formula & symmetry & theory & result \\
\hline
NbFe6Al5 & Immm & r2SCAN & partial DOS of Nb 4d states at EF per eV and Nb atom 0.39; partial DOS of Fe 3d states at EF per eV and Fe atom 0.79; partial DOS of Al 3p states at EF per eV and Al atom 0.12 \\
MgTiPt2 & P4/mmm & r2SCAN & partial DOS of Ti 3d states at EF per eV and Ti atom 0.81; partial DOS of Pt 5d states at EF per eV and Pt atom 0.18 \\
La6NiAg & I4/mmm & r2SCAN & partial DOS of La 5d states at EF per eV and La atom 1.03; partial DOS of La 4f states at EF per eV and La atom 0.12; partial DOS of Ni 3d states at EF per eV and Ni atom 0.72; partial DOS of Ag 4d states at EF per eV and Ag atom 0.077 \\
SrZnIn6 & P4/mmm & r2SCAN & partial DOS of Sr 4d states at EF per eV and Sr atom 0.23; partial DOS of Zn 3d states at EF per eV and Zn atom 0.005; partial DOS of In 5s states at EF per eV and In atom 0.058; partial DOS of In 5p states at EF per eV and In atom 0.25 \\
Ni2FeTe2 & P21/m & r2SCAN & partial DOS of Ni 3d states at EF per eV and Ni atom 0.50; partial DOS of Fe 3d states at EF per eV and Fe atom 0.48; partial DOS of Te 5s states at EF per eV and Te atom 0.015; partial DOS of Te 5p states at EF per eV and Te atom 0.28 \\
Y6Mg5Ag & Cmmm & r2SCAN & partial DOS of Y 4d states at EF per eV and Y atom 1.56; partial DOS of Ag 4d states at EF per eV and Ag atom 0.12 \\
AgAu14Al & P4/mmm & r2SCAN & partial DOS of Ag 4d states at EF per eV and Ag atom 0.045; partial DOS of Au 5d states at EF per eV and Au atom 0.11; partial DOS of Al 3p states at EF per eV and Al atom 0.56 \\
La2Au4SnSb & P-3m1 & r2SCAN & partial DOS of La 5d states at EF per eV and La atom 0.52; partial DOS of La 4f states at EF per eV and La atom 0.068; partial DOS of Au 5d states at EF per eV and Au atom 0.075; partial DOS of Sn 5s states at EF per eV and Sn atom 0.035; partial DOS of Sn 5p states at EF per eV and Sn atom 0.57; partial DOS of Sb 5s states at EF per eV and Sb atom 0.042 \\
Sc6CoNi2 & Immm & r2SCAN & partial DOS of Sc 3d states at EF per eV and Sc atom 0.78; partial DOS of Co 3d states at EF per eV and Co atom 0.27; partial DOS of Ni 3d states at EF per eV and Ni atom 0.26 \\
Ba3SnN & P63/mmc & r2SCAN+rVV10 & partial DOS of Ba 5d states at EF per eV and Ba atom 0.28; partial DOS of Sn 5s states at EF per eV and Sn atom 0.010; partial DOS of Sn 5p states at EF per eV and Sn atom 1.92; partial DOS of N 2p states at EF per eV and N atom 0.25 \\
Sr2In3Ga4Al & P-4m2 & r2SCAN & partial DOS of Sr 4d states at EF per eV and Sr atom 0.16; partial DOS of In 5s states at EF per eV and In atom 0.038; partial DOS of In 5p states at EF per eV and In atom 0.15; partial DOS of Ga 4s states at EF per eV and Ga atom 0.038; partial DOS of Ga 4p states at EF per eV and Ga atom 0.18; partial DOS of Al 3p states at EF per eV and Al atom 0.17 \\
PtAlGe & F-43m & r2SCAN & partial DOS of Pt 5d states at EF per eV and Pt atom 0.16; partial DOS of Al 3p states at EF per eV and Al atom 0.25; partial DOS of Ge 4s states at EF per eV and Ge atom 0.053; partial DOS of Ge 4p states at EF per eV and Ge atom 0.45 \\
Ba3P3I2 & Pnma & r2SCAN+rVV10 & partial DOS of Ba 5d states at EF per eV and Ba atom 0.11; partial DOS of P 3p states at EF per eV and P atom 0.32; partial DOS of I 5p states at EF per eV and I atom 0.015 \\
Zr2AgAu & P4mm & r2SCAN & partial DOS of Zr 4d states at EF per eV and Zr atom 0.66; partial DOS of Ag 4d states at EF per eV and Ag atom 0.029; partial DOS of Au 5d states at EF per eV and Au atom 0.048 \\
Fe3Ge & Pm-3m & r2SCAN & partial DOS of Fe 3d states at EF per eV and Fe atom 0.30; partial DOS of Ge 4s states at EF per eV and Ge atom 0.044; partial DOS of Ge 4p states at EF per eV and Ge atom 0.31 \\
Mg2RhPt3Si4 & P-4m2 & r2SCAN & partial DOS of Rh 4d states at EF per eV and Rh atom 0.36; partial DOS of Pt 5d states at EF per eV and Pt atom 0.20; partial DOS of Si 3p states at EF per eV and Si atom 0.37 \\